When orthorhombic LaNbO4 in No. 36 is calculated with HSE06, the E_form is -3.31 eV per atom.

We ran WC on monoclinic SnSeO5 in No. 15 and found that its calculated bandgap energy is 1.41 eV.

We ran r2SCAN on neutral antisite As on the Ti sublattice (AsTi) in cubic Ti4As3 in No. 220 (As-rich limit, 28-atom supercell) and found that its formation energy is 0.95 eV.

When orthorhombic La2SSe2 in No. 63 is calculated with r2SCAN, the cell volume per atom is 28.8 Å^3/atom.

We ran PBEsol on a Ca atom occupying a Pu lattice site (CaPu) in hexagonal PuCl3 in No. 176 (substitution level 1/6) and found that its total magnetic moment per cell is 24 μ_B and its max. atomic spin moment ms is 4.582 μ_B.

We ran r2SCAN on neutral antisite Ga on the La sublattice (GaLa) in tetragonal La2PdZn4Ga3 in No. 115 (supercell of 30 atoms) and found that its average DOS within approximately ±0.4 eV of the Fermi level is 0.418 states/eV per atom.

When tetragonal TaVFe in No. 125 is calculated with r2SCAN, the cell volume per atom is 14.1 Å^3/atom.

When triclinic NbMoCo5Pt in No. 1 is calculated with PET-OMat-S (machine-learned potential), the Hill-averaged shear modulus GH is 117.7 GPa, the isotropic Young's modulus in the Voigt–Reuss–Hill (VRH) scheme is 300.6 GPa, the Γ-point frequency of the computational cell's topmost phonon branch is 277.5 cm-1, the Poisson's ratio (Hill) is 0.277, the aggregate compressional wave velocity VP is 5.819 km/s and the transverse acoustic velocity vT in polycrystalline form is 3.232 km/s.